Calculated properties

crystal	functional	remark	entropy of reaction at 298 K and 1 bar [J/(mol K)]	ΣZPE(products) − ΣZPE(reactants) [kJ/mol]
the gas-phase protolysis Pt(CH3)Cp(OH)2 + H2O → PtCp(OH)3 + CH4	ωB97X-D3(BJ)	-	-19.4	3.7
the gas-phase protolysis CuI + CH3CH(CH3)OH → Cu(CH3CH(CH3)O) + HI	ωB97X-D3(BJ)	-	-13.5	-16.3
the gas-phase protolysis WCl5 + CH3C(O)OH → W(CH3C(O)O)Cl4 + HCl	ωB97X-D3(BJ)	-	-30.4	-11.2
vapor-phase oxidative addition (OA) step Co(CO)₃ + Cl₂ → CoCl₂(CO)₃	ωB97X-D3(BJ)	the path may end in a higher isomer of the product	-134.0	3.9
protonolysis reaction IrF₆(g) + CH₃CH₂OH(g) → Ir(CH₃CH₂O)F₅(g) + HF(g)	ωB97X-D3(BJ)	-	-4.3	-8.5
vapor-phase conversion of TaH₂(CH₃)Cl₂ and BH₃ into TaH₃Cl₂ and BH₂CH₃ by exchange of ligands	ωB97X-D3(BJ)	-	22.0	2.4
protonolysis reaction SiH₂I₂(g) + (CH₃)₂NNH₂(g) → SiH₂INHN(CH₃)₂(g) + HI(g)	ωB97X-D3(BJ)	-	-22.5	-13.7
the gas-phase insertion Ti(N(CH3)2)2Cl2 + SiCl2 → Ti(N(CH3)2)2(SiCl3)Cl	ωB97X-D3(BJ)	-	-185.4	6.7